r²SCAN run on a-In–Ga–Zn–O with cation ratio In:Ga:Zn = 2:3:1, O atom (bonded to 2 In and 1 Ga; 3.56 Å from the defect) at an O vacancy with one H 2.9 Å away (charge -1; as H on metal; the missing O was bonded to 1 In and 2 Ga; the metals nearest to the vacant site are Ga at 1.4 Å, Ga at 1.6 Å, In at 2.2 Å, Ga at 2.8 Å and Ga at 3.5 Å) (remark: such values missed their lab check; a learned potential made the glass; metals trap two of the electrons, and in HSE06 such forms are almost never as stable as charge +1) finished: ¹⁷O quadrupolar coupling constant C_Q = 5.31 MHz, EFG asymmetry parameter η = 0.62
r²SCAN run on amorphous ternary oxide containing indium and zinc in a mole ratio of 1 to 3, O atom (bonded to 2 In and 2 Zn; 3.10 Å from the defect) at interstitial H (charge +1; as a hydroxyl; nearest metals Zn at 2.3 Å, Zn at 2.5 Å, In at 2.8 Å, In at 2.8 Å and In at 3.0 Å) (remark: such values missed their lab check; a learned potential made the glass; includes a lasting rearrangement of the glass) finished: ¹⁷O quadrupolar coupling constant C_Q = 3.41 MHz, EFG asymmetry parameter η = 0.42
LAK on r2SCAN geometries run on a-In–Ga–Zn–O with cation ratio In:Ga:Zn = 4:2:3, O atom (bonded to 3 In and 1 Zn; 3.03 Å from the defect) at an O vacancy with one H 2.2 Å away (charge -1; as H on metal; the missing O was bonded to 2 In and 2 Ga; the metals nearest to the vacant site are In at 1.5 Å, Zn at 1.7 Å, In at 2.3 Å, Ga at 2.8 Å and Ga at 3.7 Å) (remark: such values missed their lab check; a learned potential made the glass; metals trap two of the electrons, and in HSE06 such forms are almost never as stable as charge +1; the sign means little, as η is near 1) finished: ¹⁷O quadrupolar coupling constant C_Q = 1.64 MHz
r²SCAN run on amorphous ternary oxide containing indium and zinc in a mole ratio of 1 to 1, O atom (bonded to 3 In and 1 Zn at 2.02 to 2.24 Å), pristine structure from quench run 6 (remark: such values missed their lab check; a learned potential made the glass) finished: ¹⁷O quadrupolar coupling constant C_Q = 2.34 MHz, EFG asymmetry parameter η = 0.59